Formula, Symmetry, Case, Functional, Remark, Result
tetragonal AlB2N2P, I-4m2, -, mBJ, -, mean electron effective mass 0.41 m_e
triclinic GaAg2BSSe3, P1, -, DD-RSH-CAM, -, calculated smallest direct gap 2.512 eV
cubic Nb2WZr, Fm-3m, at the lattice parameters of ZrWMo2, PBEsol, -, "density of states within about 0.2 eV of the Fermi level 1.210 states/eV per atom; mean Fermi velocity 5.349 10⁵ m/s; Drude plasma energy (mean over directions) 8.582 eV; resistivity times mean free path, ρλ (mean over directions) 4.304 10⁻¹⁶ Ω m²"
orthorhombic TaCs3O2S2, Imm2, -, r²SCAN+D3(BJ), -, lowest optical phonon at the zone centre (negative if imaginary) -72.18 cm⁻¹; mean electronic relative permittivity 2.991; long-wavelength refractive index (mean over directions) 1.729
orthorhombic AuCNS, Pnnm, -, LDA, -, calculated band gap 1.06 eV
cubic PtScSb, F-43m, at the lattice parameters of YPtSb, r²SCAN, -, calculated band gap 0.23 eV
monoclinic chlorofluoromethane (CH2ClF), P21, under an applied pressure of 2 GPa, HSE06+D3, without LO-TO splitting, highest zone-center phonon frequency 3238 cm-1
cubic SbRh3, Pm-3m, -, HSE06, doubtful: it includes the strain energy of another functional's geometry, formation energy -0.47 eV/atom